Computed values

r2SCAN predicts that the (11-20) surface of Ba3Au2 (space group R-3) (remark: perhaps lowered by a distortion) has a surface energy of 0.39 J/m2.
r2SCAN gives a (101)-oriented Ag₈Zn₄Sc₃MoF₂₈ surface (space group Pm, monoclinic) a surface energy of 0.45 J/m2.
r2SCAN predicts that a (100)-oriented ZnBeGe₂N₄ surface (space group I4̄, tetragonal) has a surface energy of 2.51 J/m2.
r2SCAN predicts that a (101̄1)-oriented Sr₁₇CaCu₁₈P₁₈ surface (space group P3̄m1, trigonal) has a surface energy of 1.05 J/m2.
r2SCAN+rVV10 gives a (100)-oriented NiRhSb₆ surface (space group C2/m, monoclinic) (spin polarisation off) a surface energy of 0.84 J/m2.
r2SCAN gives a (123̄2)-oriented LaBiO₃ surface (space group R3c, rhombohedral) a surface energy of 0.73 J/m2.
RPBE predicts that a (112)-oriented VNi₅Cu₂ surface (space group I4/mmm, tetragonal) (spin polarisation off) has a surface energy of 1.93 J/m2.
r2SCAN predicts that a (101̄)-oriented IrIn surface (space group C2/m, monoclinic) has a surface energy of 1.39 J/m2.
r2SCAN+rVV10 gives the (10-17) surface of ilmenite CdTiO3 (space group R-3) a surface energy of 1.11 J/m2.
r2SCAN predicts that a (401̄)-oriented monoclinic Co₃Se₄ surface has a surface energy of 0.57 J/m2.
r2SCAN predicts that a (0001)-oriented CoNi surface (space group R3̄m, rhombohedral) has a surface energy of 2.21 J/m2.
r2SCAN gives a (102)-oriented CaCu₂Si₂ surface (space group I4/mmm, tetragonal) a surface energy of 1.26 J/m2.
r2SCAN+rVV10 predicts that a (106)-oriented CuCdAlTe₃ surface (space group I4̄2d, tetragonal) has a surface energy of 0.50 J/m2.
PBEsol predicts that a (101)-oriented InGe₂Sb surface (space group I4̄2d, tetragonal) has a surface energy of 0.59 J/m2.
r2SCAN predicts that a (012̄)-oriented NiV₉O₁₅ surface (space group P1̄, triclinic) has a surface energy of 1.36 J/m2.
r2SCAN predicts that a (112̄0)-oriented La₇Ti₈MoSb₈O₄₈ surface (space group P312, trigonal) (remark: perhaps lowered by a distortion) has a surface energy of 1.99 J/m2.